Calculations on Al randomly substituted for Ni in Ni₃Al (space group Pm3̄m) (starting from ferromagnetic order, with defects on 8% of nickel positions, or 5.8 out of 100 sites in the crystal) with PBEsol yield a typical Al–Al nearest-neighbor distance of 2.65 Å, a typical nearest-neighbor distance from Al to Ni of 2.41 Å and a typical Ni–Ni nearest-neighbor distance of 2.47 Å.
Calculations on an antiparallel bilayer of CdCl2 on GaSe sliding from AbbA BaC to AbbA CbA stacking (sites lettered from the bottom, anions in capitals, strained to a common lattice) with LDA (remark: not checked against measurements) yield a peak interlayer shear stress (out of AbbA BaC stacking) of 244 MPa.
With PBE0-D3(BJ)/SMD//B3LYP-D4, we obtain for the aqueous oxidation of the Ge-Ge bond of Ge(OGeH3)(GeH3)2-GeH3 (a cluster model of germanium under its native oxide) by HO2⁻ (stepwise oxidative pathway, 1 M etchant, 3 added explicit waters) (remark: this method missed its lab check) a ΔG of the reactant complex vs. separated reactants (25 °C) of 15.8 kJ mol⁻¹, a Gibbs free energy change for forming the intermediate adduct from the separated reactants at 25 °C of 21.1 kJ mol⁻¹, a ΔG(TS2) vs. separated reactants (Ge–O forming, Ge–Ge and O–O breaking, 25 °C) of 67.9 kJ mol⁻¹ and a G(product complex) − G(separated reactants) at 25 °C of -331.6 kJ mol⁻¹.
Calculations on LaLuO₃ perovskite (coherently strained (111) film, biaxial ε∥ = +2%, P21/c symmetry, referred to pseudocubic axes with c ≥ b ≥ a) with PBEsol (remark: the same calculation in r2SCAN+rVV10 missed its lab check; r2SCAN+rVV10 missed a lab check of how strain shifts anatase's soft mode) yield a soft phonon frequency for polarization along a of 127 cm-1, a soft-mode wavenumber along b of 127 cm-1, a soft-mode wavenumber along c of 84 cm-1, a soft-mode fraction of the ionic dielectric tensor component ε_ion,aa of 0.19, a ratio of the soft-mode dielectric strength to the ionic permittivity along b of 0.19 and a soft-mode dielectric strength normalised to the sum over all polar phonons (E ∥ c) of 0.39.